Calculated properties

Dy2PbN (P63/mmc); r2SCAN; formation energy -1.29 eV per atom
LaPd2Ga(101) (Pnma); r2SCAN; work function 2.76 eV
Pb3Sn (P-4m2); r²SCAN+rVV10; volume 39.5 Å³ per atom
In2SbP (I-42d), temperature: 300, bands: hse06, carriers: electrons, doping: 19; perturbation theory (r²SCAN); electronic permittivity, as AMSET was given it 12.7